First-principles data

TiMoInC (space group P63mc) by PET-OMat-S (machine-learned potential) => E_form -0.4 eV atom⁻¹
MnNaCs2H6 (space group P-3m1, #164) by hybrid DFT (HSE06) => calculated energy gap 2.5 eV
Mg2SnF6 (space group P-62m, #189) by SevenNet-0 (machine-learned potential) => lowest zone-centre optic mode frequency (negative when imaginary) 84.46 cm⁻¹
NiCo (space group Pmma, #51), pressurized to 20 GPa by PET-OMat-S (machine-learned potential) => atomic volume 10 Å³/atom
Co2Ti3ZrGe2 (space group Pm, #6) by DFT (r2SCAN) => DOS near E_F (about ±0.2 eV) 0.743 states/eV per atom
Ti6Nb3FeRu2 (space group Cmmm) by DFT (r2SCAN) => DOS near E_F (about ±0.4 eV) 0.799 states/eV per atom
ZrScP2 (space group R-3m, #166), under uniaxial strain of -1.2% in the [0001] direction by SG4 => atomic volume 18 Å³/atom
ZnSiO3 (space group Pnma) by DFT (r2SCAN) => calculated energy gap 4.6 eV
HgBeSi2N4 (space group C222, #21) by DFT (LDA) => DOS near E_F (about ±0.2 eV) 0.192 states/eV per atom
Hg4CdSeTe4 (space group Imm2, #44) by SOGGA => E_form -0.2 eV atom⁻¹
Al3FeZr2 (space group R-3m, #166), spin-parallel state by DFT-PBEsol => calculated energy gap 0.0 eV
Sc5Sb4Se (space group I4/m, #87) by DFT-PBEsol => atomic volume 24 Å³/atom